Simulation summary

We ran r2SCAN on Rh2SiAs in Pmn21 and found that its N(EF) is 0.15 per eV per atom. When LaBeH5 in Imm2 is calculated with r2SCAN, the N(EF) is 0.038 per eV per atom.